DFT results

Formula & Symmetry & Case & Method & Remark & Result \\
\hline
InGa$_3$NAs$_3$ & #6 & - & PBEsol & - & volume 20.5 Å³/atom \\
yttrium scandium indium nitride (YScInN$_3$) & #107 & +0.8% isotropic strain within the (001) plane & r2SCAN & - & strain normal to the (001) plane -0.642 % \\
CaHfSi2O7 & C2 & - & SevenNet-0+D3(BJ) (machine-learned potential) & - & energy of formation -3.23 eV/atom \\
L12 VPd$_3$ & - & +2.25% [111] uniaxial strain & HSE06 & not the ground state; doubtful & energy relative to the unstrained cell 5.364 meV/atom; uniaxial stress, positive in tension 4.909 GPa \\